Calculated properties

a-InGaZnO4 model prepared by cooling at 270 K/ps, Zn atom (bonded to 4 O; 2.55 Å from the defect) at interstitial H (charge -1; as a hydroxyl; nearest metals Zn at 2.5 Å, Ga at 2.6 Å, Zn at 2.6 Å, Ga at 2.8 Å and In at 2.8 Å)
functional: r²SCAN
remark: such values missed their lab check; a learned potential made the glass; it may ionize in a larger cell; metals trap two of the electrons, and in HSE06 such forms are almost never as stable as charge +1
⁶⁷Zn NMR quadrupolar coupling parameter C_Q: -14.5 MHz
η (EFG): 0.26